[HSE06+D3] Bi2GeS4 [R-3m]: computed minimum direct band gap = 1.04 eV, ρ = 6.35 g/cm3, energy relative to competing phases = 75 meV per atom
[Boltzmann equation in r2SCAN] ThW2O8 [C2/c]: wave-like tunneling fraction of the lattice thermal conductivity at 300 K from the Boltzmann transport equation with r2SCAN = 35.69 %, κ_L,max/κ_L,min at 300 K (r2SCAN, BTE) = 1.44, lattice contribution to the thermal conductivity along the least conducting axis at 300 K, calculated by solving the BTE with the r²SCAN functional = 0.83 W/(m·K), mean phonon Γ/ω at 300 K (r2SCAN BTE) = 6.20 %, average κ_L (r2SCAN, 300 K) = 1 W/(m·K)
[r2SCAN+rVV10] silver cadmium gallium telluride AgCdGaTe3 [Cc]: ρ = 5.89 g/cm3, energy relative to competing phases = 15 meV per atom, cohesive energy of the solid = 2.86 eV atom⁻¹
[PBE0] LiBeBO3 [P2_1/c] (remark: without LO-TO splitting): highest-frequency Γ mode without LO–TO splitting = 1462 1/cm
[r2SCAN+rVV10] TiGeO4 [Cmmm]: enthalpy of formation = -2.6 eV atom⁻¹
[r2SCAN+D4] Ge2Te3 [C2]: bulk elastic modulus = 15 GPa
[DFT-r2SCAN] nickel silicide Ni7Si [Fm-3m]: bulk elastic modulus = 224 GPa
[r2SCAN+rVV10] AgHgTeCl [Pbam]: modulus of elasticity in shear = 5 GPa, Young's modulus E = 13 GPa
[DFT-PBEsol] Cu-In compound Cu3In [P6_3/mmc]: ρ = 9.31 g/cm3, energy relative to competing phases = 18 meV per atom, N(E_F) = 0.33 per eV per atom
[DFT-HSE06] ZnSnF4 [Cmc21]: computed band gap E_g = 5.2 eV
[DFT-HSE06] strontium zinc oxide Sr2Zn3O5 [Immm]: magnetic moment per atom = 0.0 Bohr magnetons per atom
[ensemble Monte Carlo (on r2SCAN's valleys corrected by HSE06)] magnesium beryllium tin phosphide MgBeSn2P4 [I-4]: electron drift velocity at 100 kV/cm = 0.80 10⁷ cm/s